[PBEsol] Ga2SeTe2 (No. 44): VRH shear modulus G = 17.82 GPa, modulus of elasticity (Hill average) = 43.96 GPa, Poisson's ratio (Voigt–Reuss–Hill average) = 0.233, isotropic aggregate VP = 3.065 km s⁻¹, vt (polycrystal) = 1.808 km s⁻¹
[MACE-MPA-0 (machine-learned potential)] CaZnCdWO6 (No. 146): VRH shear modulus G = 47.80 GPa, modulus of elasticity (Hill average) = 125.2 GPa, elastic stiffness constant C11 = 197.7 GPa, elastic stiffness constant C12 = 88.83 GPa, elastic stiffness constant C13 = 70.80 GPa, elastic stiffness constant C33 = 147.9 GPa
[PET-OMat-S (machine-learned potential)] AgCu2Sn4 (C2/m): VRH shear modulus G = 10.04 GPa, modulus of elasticity (Hill average) = 28.47 GPa, Poisson's ratio (Voigt–Reuss–Hill average) = 0.418, isotropic aggregate VP = 3.024 km s⁻¹, vt (polycrystal) = 1.136 km s⁻¹, θD from elastic constants = 137.7 K
[PET-MAD-S 1.6+D3(BJ) (machine-learned potential)] Be2HgZn2Te5 (No. 119): VRH shear modulus G = 26.81 GPa, modulus of elasticity (Hill average) = 68.37 GPa, elastic stiffness constant C11 = 91.17 GPa, elastic stiffness constant C12 = 20.08 GPa, elastic stiffness constant C13 = 39.19 GPa, elastic stiffness constant C33 = 77.18 GPa
[MACE-MPA-0 (machine-learned potential)] TiSi3C4 (No. 38): VRH shear modulus G = 83.77 GPa, modulus of elasticity (Hill average) = 218.5 GPa, Poisson's ratio (Voigt–Reuss–Hill average) = 0.304, isotropic aggregate VP = 9.440 km s⁻¹, vt (polycrystal) = 5.009 km s⁻¹, θD from elastic constants = 744.9 K
[PET-MAD-S 1.6 (machine-learned potential)] AgCu2AsTe4 (No. 121): VRH shear modulus G = 17.07 GPa, modulus of elasticity (Hill average) = 45.84 GPa, elastic stiffness constant C11 = 64.81 GPa, elastic stiffness constant C12 = 45.43 GPa, elastic stiffness constant C13 = 40.27 GPa, elastic stiffness constant C33 = 58.33 GPa
[PBEsol] AlSc2InN4 (P2/m): VRH shear modulus G = 129.6 GPa, modulus of elasticity (Hill average) = 323.1 GPa, Poisson's ratio (Voigt–Reuss–Hill average) = 0.246, isotropic aggregate VP = 8.377 km s⁻¹, vt (polycrystal) = 4.859 km s⁻¹
[EAM (force field)] Pt4PdNi7 (P-1): VRH shear modulus G = 52.90 GPa, modulus of elasticity (Hill average) = 145.9 GPa, Poisson's ratio (Voigt–Reuss–Hill average) = 0.380, isotropic aggregate VP = 4.318 km s⁻¹, vt (polycrystal) = 1.903 km s⁻¹, θD from elastic constants = 277.1 K
[EAM (force field)] FePt9Cu2 (No. 123): VRH shear modulus G = 76.25 GPa, modulus of elasticity (Hill average) = 208.8 GPa, elastic stiffness constant C11 = 335.2 GPa, elastic stiffness constant C12 = 232.5 GPa, elastic stiffness constant C13 = 232.4 GPa, elastic stiffness constant C33 = 334.9 GPa
[MACE-MPA-0 (machine-learned potential)] La3Hg3Bi4 (No. 220): VRH shear modulus G = 13.55 GPa, modulus of elasticity (Hill average) = 37.20 GPa, elastic stiffness constant C11 = 63.01 GPa, elastic stiffness constant C12 = 41.77 GPa, elastic stiffness constant C44 = 15.94 GPa, Poisson's ratio (Voigt–Reuss–Hill average) = 0.373
[PET-OMAD-S (machine-learned potential)] Al6N3PAs2 (No. 156): VRH shear modulus G = 35.59 GPa, modulus of elasticity (Hill average) = 95.86 GPa, elastic stiffness constant C11 = 143.1 GPa, elastic stiffness constant C12 = 75.77 GPa, elastic stiffness constant C13 = 82.20 GPa, elastic stiffness constant C33 = 179.8 GPa
[PET-OMAD-S (machine-learned potential)] SrSn2 (C2/m): VRH shear modulus G = 15.67 GPa, modulus of elasticity (Hill average) = 40.95 GPa, largest normal-mode wavenumber at the simulation cell's Brillouin-zone center = 161.8 cm^-1, Poisson's ratio (Voigt–Reuss–Hill average) = 0.307, isotropic aggregate VP = 3.166 km s⁻¹, vt (polycrystal) = 1.672 km s⁻¹
[PET-MAD-S 1.6 (machine-learned potential)] ordered Al0.2Ga0.8P0.2As0.8 (No. 160): VRH shear modulus G = 41.79 GPa, modulus of elasticity (Hill average) = 103.8 GPa, elastic stiffness constant C11 = 130.6 GPa, elastic stiffness constant C12 = 39.17 GPa, elastic stiffness constant C13 = 31.02 GPa, elastic stiffness constant C33 = 139.9 GPa
[r2SCAN] Si3As4 (No. 215): VRH shear modulus G = 46.52 GPa, modulus of elasticity (Hill average) = 113.0 GPa, elastic stiffness constant C11 = 111.0 GPa, elastic stiffness constant C12 = 43.63 GPa, elastic stiffness constant C44 = 57.73 GPa
[HSE06] Ru2CoSi (F-43m), on the lattice of Fe2CoSi (remark: doubtful): VRH shear modulus G = 113.8 GPa, modulus of elasticity (Hill average) = 313.4 GPa, elastic stiffness constant C11 = 496.5 GPa, elastic stiffness constant C12 = 384.6 GPa, elastic stiffness constant C44 = 182.4 GPa, Poisson's ratio (Voigt–Reuss–Hill average) = 0.376
[SevenNet-0 (machine-learned potential)] Ba2GaAgO4 (P4/mmm), on the lattice of Ba2ScAgO4: VRH shear modulus G = 28.47 GPa, modulus of elasticity (Hill average) = 74.29 GPa, elastic stiffness constant C11 = 94.24 GPa, elastic stiffness constant C12 = 41.68 GPa, elastic stiffness constant C13 = 44.74 GPa, elastic stiffness constant C33 = 126.5 GPa